[Mn(C₃H₂O₄)(OH)(H₂O)₃]⁻ anion in water, trigonal bipyramidal, sextet, ligand bound by 1 carboxyl O; ligand, in any protonation state: malonate by B3LYP-D4/C-PCM with no outer waters => d(O–H) of the most positively charged hydrogen 0.971 angstrom, E_ZPE 362.3 kJ/mol, coordination number of Mn 5
[Sn(NH₂OH)(H₂O)₄]²⁺(aq), roughly square pyramidal, singlet, ligand bound by 1 O on N, protonated at amine N; ligand, in any protonation state: hydroxylamine by B3LYP-D4/C-PCM with no outer waters => d(O–H) of the most positively charged hydrogen 0.973 angstrom, E_ZPE 365.9 kJ/mol, coordination number of Sn 5
[MoO₂(C₂HO₄)₂(C₂O₄)]²⁻ in aqueous solution, distorted octahedral, singlet, ligand bound by 4 carboxyl O, protonated at carboxyl O ×2; ligand, in any protonation state: oxalate by B3LYP-D4/C-PCM with no outer waters => d(O–H) of the most positively charged hydrogen 0.982 angstrom, E_ZPE 283.8 kJ/mol, coordination number of Mo 6
[Sn(HPO₄)(OH)(H₂O)]⁻ anion in water, distorted trigonal pyramidal, singlet, ligand bound by 1 phosphoryl O, protonated at phosphoryl O; ligand, in any protonation state: phosphate by B3LYP-D4/C-PCM with no outer waters => d(O–H) of the most positively charged hydrogen 0.972 angstrom, E_ZPE 167.6 kJ/mol, coordination number of Sn 3
[Fe(C₂H₇NO)(OH)(H₂O)₂]⁺ in aqueous solution, distorted trigonal bipyramidal, quintet, ligand bound by 1 alcohol OH and 1 amine N, protonated at coordinated alcohol O; ligand, in any protonation state: ethanolamine by B3LYP-D4/C-PCM with no outer waters => d(O–H) of the most positively charged hydrogen 0.971 angstrom, E_ZPE 423.0 kJ/mol, coordination number of Fe 5
aqueous-phase [Cd(C₆H₆O₇)(H₂O)₃], distorted octahedral, singlet, ligand bound by 1 alcohol OH and 2 carboxyl O, protonated at carboxyl O and coordinated alcohol O; ligand, in any protonation state: citrate by B3LYP-D4/C-PCM with no outer waters => d(O–H) of the most positively charged hydrogen 0.972 angstrom, E_ZPE 527.3 kJ/mol, coordination number of Cd 6
aqueous-phase [Fe(C₅H₇O₂)(OH)(H₂O)₂], distorted trigonal bipyramidal, quintet, ligand bound by 2 carbonyl O; ligand, in any protonation state: acetylacetonate by B3LYP-D4/C-PCM with no outer waters => d(O–H) of the most positively charged hydrogen 0.971 angstrom, E_ZPE 448.9 kJ/mol, coordination number of Fe 5
[SiO₂(C₆H₅O₃)(OH)]²⁻ in aqueous solution, tetrahedral, singlet, ligand bound by 1 phenolic O; ligand, in any protonation state: maltolate by B3LYP-D4/C-PCM with no outer waters => d(O–H) of the most positively charged hydrogen 0.968 angstrom, E_ZPE 323.0 kJ/mol, coordination number of Si 4
aqueous-phase [Ru(C₆H₁₈N₄)(H₂O)₂]3+, octahedral, doublet, ligand bound by 4 amine N; ligand, in any protonation state: triethylenetetramine by B3LYP-D4/C-PCM with no outer waters => d(O–H) of the most positively charged hydrogen 0.972 angstrom, E_ZPE 847.4 kJ/mol, coordination number of Ru 6
aqueous-phase [Hf(C₄H₄O₄)(OH)₂(H₂O)₂], octahedral, singlet, ligand bound by 2 carboxyl O; ligand, in any protonation state: succinate by B3LYP-D4/C-PCM with no outer waters => d(O–H) of the most positively charged hydrogen 0.972 angstrom, E_ZPE 405.5 kJ/mol, coordination number of Hf 6
[Sb(C₂O₄)(OH)₄]⁻ anion in water, octahedral, singlet, ligand bound by 2 carboxyl O; ligand, in any protonation state: oxalate by B3LYP-D4/C-PCM with no outer waters => d(O–H) of the most positively charged hydrogen 0.972 angstrom, E_ZPE 208.7 kJ/mol, coordination number of Sb 6
aqueous [Ir(C3H4N2)(OH)(H2O)4]²⁺, octahedral, singlet, ligand bound by 1 ring N, protonated at ring N; ligand, in any protonation state: imidazole by B3LYP-D4/C-PCM with no outer waters => d(O–H) of the most positively charged hydrogen 0.975 angstrom, E_ZPE 501.3 kJ/mol, coordination number of Ir 6